First-principles data

Crystal & Symmetry & Functional & Density [g/cm³] & Mean distance to the nearest neighbour [Å] & Lattice constant a [Å] & Lattice constant b [Å] & Lattice constant c [Å] & Mean distance from Zn to its 8 nearest neighbours [Å] \\
\hline
ordered LaPd2Zn1.5Hg0.5 & #21 & r2SCAN meta-GGA & 9.069 & 2.678 & 5.833 & 11.83 & 5.840 & 2.754 \\